DFT results

hexagonal niobium diselenide (P6₃/mmc, hexagonal), atomically thin sheet, thickness 1 layer; PBE+D3(BJ); density of states within about 0.2 eV of the Fermi energy: 0.888 states/eV per atom